Computed values

Crystal, Symmetry, Method, Computed band gap [eV]
HgGa2Te4, I-42m, DD-r²SCANH with spin-orbit coupling, 0.94
Cd2UO5, C2/c, r2SCAN meta-GGA, 2.26